When barium calcium zinc antimonide (BaCaZnSb$_{2}$) [Cmc2$_{1}$] is calculated with r2SCAN meta-GGA, the harmonic mean of the directional hole effective masses is 0.322 m_e.
We ran r2SCAN meta-GGA on InScGe$_{2}$O$_{7}$ [C2] and found that its harmonic mean of the directional hole effective masses is 1.588 m_e.
We ran N12 on Ba$_{2}$AuO$_{2}$Cl [R$\bar{3}$m] (remark: doubtful) and found that its harmonic mean of the directional hole effective masses is 4.761 m_e.
When ScNbO$_{4}$ (scandium niobate) [C2/m] is calculated with r2SCAN meta-GGA (remark: doubtful), the harmonic mean of the directional hole effective masses is 5.705 m_e.
We ran LMBJ on CaOF [C2/m] (remark: doubtful) and found that its harmonic mean of the directional hole effective masses is 4.726 m_e.
When Be$_{2}$Si$_{2}$P$_{3}$As [C2] is calculated with TASK, the harmonic mean of the directional hole effective masses is 0.277 m_e.
When cesium rubidium sulfide (CsRbS$_{2}$) [Imm2] is calculated with GAM (remark: doubtful), the harmonic mean of the directional hole effective masses is 2.438 m_e.
We ran PBEsol+D3(BJ) on Cu$_{2}$GaBSe$_{4}$ [I$\bar{4}$] and found that its harmonic mean of the directional hole effective masses is 0.395 m_e.
When Cd6S2Te3Se [P1] is calculated with r2SCAN meta-GGA, the harmonic mean of the directional hole effective masses is 0.266 m_e.
When BeAgVO4 [I-4] is calculated with LDA+U (remark: doubtful), the harmonic mean of the directional hole effective masses is 2.495 m_e.
We ran GGA-PBEsol on beryllium zinc sulfide (BeZn$_{3}$S$_{4}$) [P$\bar{4}$3m] and found that its harmonic mean of the directional hole effective masses is 0.453 m_e, its Hill shear modulus is 40.47 GPa, its aggregate Young's modulus Y (VRH) is 104.5 GPa, its c$_{11}$ is 118.1 GPa and its c$_{12}$ is 65.89 GPa.
When MgTiO$_{3}$ (magnesium titanate) [C2/m] is calculated with GGA-PBEsol, the harmonic mean of the directional hole effective masses is 2.501 m_e, the Hill shear modulus is 56.94 GPa, the aggregate Young's modulus Y (VRH) is 147.6 GPa, the VRH Poisson's ratio is 0.296 and the polycrystalline longitudinal sound velocity is 7.513 km s⁻¹. Experiment gives MgTiO3 (ilmenite structure, R-3) a longitudinal speed of sound of 8.38 km/s (polycrystal).
We ran TM on SrZrP$_{2}$O$_{8}$ [C2/m] (remark: doubtful) and found that its harmonic mean of the directional hole effective masses is 5.265 m_e.
We ran vdW-DF-C09 on cesium zinc tin telluride (Cs$_{2}$ZnSnTe$_{4}$) [I$\bar{4}$2m] and found that its harmonic mean of the directional hole effective masses is 0.455 m_e.
We ran r2SCAN meta-GGA on magnesium zirconium oxide (MgZr$_{2}$O$_{5}$) [Cmcm] (remark: doubtful) and found that its harmonic mean of the directional hole effective masses is 1.205 m_e.
When sodium bismuth hydride (Na$_{2}$BiH) [I4mm] is calculated with GGA-PBEsol, the harmonic mean of the directional hole effective masses is 0.129 m_e.
When RbKNb2O6 [I4mm] is calculated with GGA-PBEsol (remark: doubtful), the harmonic mean of the directional hole effective masses is 1.454 m_e.
We ran GGA-PBEsol on ScTaO$_{4}$ (scandium tantalate) [I4$_{1}$md] and found that its harmonic mean of the directional hole effective masses is 2.204 m_e, its Hill shear modulus is 94.71 GPa, its aggregate Young's modulus Y (VRH) is 246.7 GPa, its c$_{11}$ is 433.2 GPa and its c$_{12}$ is 22.48 GPa.
When In$_{8}$P$_{7}$As [F$\bar{4}$3m] is calculated with r2SCAN meta-GGA, the harmonic mean of the directional hole effective masses is 0.148 m_e.
We ran HSE06 hybrid DFT on calcium platinum oxide (Ca$_{3}$PtO$_{4}$) [I4/mmm] (remark: doubtful) and found that its harmonic mean of the directional hole effective masses is 1.817 m_e.
When YHOSe [P2$_{1}$/m] is calculated with r2SCAN+D3(BJ) (remark: doubtful), the harmonic mean of the directional hole effective masses is 0.853 m_e.
When SrBaMgPAs [Cmc21] is calculated with r2SCAN+D3(BJ), the harmonic mean of the directional hole effective masses is 0.520 m_e and the max. Γ phonon freq. (computed cell) is 296.2 1/cm.
When barium strontium silver selenide (BaSr$_{3}$Ag$_{4}$Se$_{6}$) [Cm] is calculated with r2SCAN meta-GGA, the harmonic mean of the directional hole effective masses is 0.450 m_e and the enthalpy of mixing ΔH$_{mix}$ from the C2/m end members Ba$_{2}$Ag$_{2}$Se$_{3}$ and Sr$_{2}$Ag$_{2}$Se$_{3}$ is -6.989 meV/atom.
When Be$_{2}$ZnSSe$_{2}$ [Cmc2$_{1}$] is calculated with GGA-PBEsol, the harmonic mean of the directional hole effective masses is 0.477 m_e, the Hill shear modulus is 46.15 GPa, the aggregate Young's modulus Y (VRH) is 115.9 GPa, the VRH Poisson's ratio is 0.256 and the polycrystalline longitudinal sound velocity is 5.708 km s⁻¹.
We ran GGA-PBEsol on CsAgTe [P4/nmm] and found that its harmonic mean of the directional hole effective masses is 0.470 m_e.
We ran MS2 on HgZnSe2 [I-42d] and found that its harmonic mean of the directional hole effective masses is 0.126 m_e.
When CuS$_{2}$Cl [C222$_{1}$] is calculated with DFT-LDA, the harmonic mean of the directional hole effective masses is 1.058 m_e and the max. Γ phonon freq. (computed cell) is 641.5 1/cm.
When K$_{2}$NaPO$_{4}$ [I$\bar{4}$] is calculated with DFT-LDA (remark: doubtful), the harmonic mean of the directional hole effective masses is 6.830 m_e.
We ran r2SCAN+D3(BJ) on AgAlGeSe$_{3}$S [P1] (remark: doubtful) and found that its harmonic mean of the directional hole effective masses is 1.197 m_e.
We ran vdW-DF2 on CsRbLi$_{2}$HfSe$_{4}$ [P2] and found that its harmonic mean of the directional hole effective masses is 1.091 m_e and its enthalpy of mixing ΔH$_{mix}$ from the C222 end members Cs$_{2}$Li$_{2}$HfSe$_{4}$ and Rb$_{2}$Li$_{2}$HfSe$_{4}$ is 2.016 meV/atom.
We ran DFT-LDA on Mg$_{3}$NbSbO$_{8}$ [R3m] (remark: doubtful) and found that its harmonic mean of the directional hole effective masses is 1.258 m_e.
We ran r2SCAN+D3(BJ)-ATM+SOC on sodium indium gallium selenide (Na$_{2}$InGaSe$_{4}$) [I$\bar{4}$2m] and found that its harmonic mean of the directional hole effective masses is 1.167 m_e.